According to r2SCAN, tetragonal Ir₃MgLa₂Si₄ (space group P4̄m2) has a volume-normalized absorption cross section of a small nanosphere in water (400–700 nm) of 22 μm²/μm³ and a volume-normalized absorption cross section of a small nanosphere in water (700–1350 nm) of 6.1 μm²/μm³.

According to r2SCAN, rhombohedral Zn₁₆CuLa₂ (space group R3m) has a volume-normalized absorption cross section of a small nanosphere in water (400–700 nm) of 11 μm²/μm³ and a volume-normalized absorption cross section of a small nanosphere in water (700–1350 nm) of 4.0 μm²/μm³.

At the r2SCAN+rVV10 level, monoclinic La₄PTeS₂ (space group P2/m) shows a volume-normalized absorption cross section of a small nanosphere in water (400–700 nm) of 14 μm²/μm³ and a volume-normalized absorption cross section of a small nanosphere in water (700–1350 nm) of 25 μm²/μm³.

According to r2SCAN, tetragonal Cu₃Ca₅ (space group P4/mmm) has a volume-normalized absorption cross section of a small nanosphere in water (400–700 nm) of 51 μm²/μm³ and a volume-normalized absorption cross section of a small nanosphere in water (700–1350 nm) of 6.1 μm²/μm³.

At the r2SCAN level, hexagonal Sn₂Al₃RuY₃ (space group P6̄2m) shows a volume-normalized absorption cross section of a small nanosphere in water (400–700 nm) of 9.8 μm²/μm³ and a volume-normalized absorption cross section of a small nanosphere in water (700–1350 nm) of 4.2 μm²/μm³.

According to r2SCAN, cubic RuMnVGe (space group F4̄3m) has a volume-normalized absorption cross section of a small nanosphere in water (400–700 nm) of 6.6 μm²/μm³ and a volume-normalized absorption cross section of a small nanosphere in water (700–1350 nm) of 0.95 μm²/μm³.

At the r2SCAN level, Hf5MnZn4 (space group P4/mmm) shows a volume-normalized absorption cross section of a small nanosphere in water (400–700 nm) of 12 μm²/μm³ and a volume-normalized absorption cross section of a small nanosphere in water (700–1350 nm) of 3.9 μm²/μm³.

At the r2SCAN level, orthorhombic PdCu₂Se₄ (space group Imma) shows a volume-normalized absorption cross section of a small nanosphere in water (400–700 nm) of 27 μm²/μm³ and a volume-normalized absorption cross section of a small nanosphere in water (700–1350 nm) of 6.1 μm²/μm³.

At the r2SCAN level, TiNiSb (space group F-43m) shows a volume-normalized absorption cross section of a small nanosphere in water (400–700 nm) of 7.8 μm²/μm³ and a volume-normalized absorption cross section of a small nanosphere in water (700–1350 nm) of 4.4 μm²/μm³.

At the r2SCAN level, tetragonal Mn₄Ti₃Hf (space group P4/mmm) shows a volume-normalized absorption cross section of a small nanosphere in water (400–700 nm) of 15 μm²/μm³ and a volume-normalized absorption cross section of a small nanosphere in water (700–1350 nm) of 9.5 μm²/μm³.

According to r2SCAN, tetragonal NiMgGe₂ (space group P4/nmm) has a volume-normalized absorption cross section of a small nanosphere in water (400–700 nm) of 13 μm²/μm³ and a volume-normalized absorption cross section of a small nanosphere in water (700–1350 nm) of 4.6 μm²/μm³.

At the r2SCAN level, orthorhombic Au₂V (space group Immm) shows a volume-normalized absorption cross section of a small nanosphere in water (400–700 nm) of 11 μm²/μm³ and a volume-normalized absorption cross section of a small nanosphere in water (700–1350 nm) of 4.7 μm²/μm³.